[rev-vdW-DF2] Al(CH3)3 on Al/Ni-terminated NiAl(110) with 2.4 dmap nm⁻² preadsorbed, 1.64 nm² cell, dmap: 1-dimethylamino-2-propoxide (remark: the layer has a lower arrangement that the search missed): r(Al–C) within the adsorbate = 1.97 Å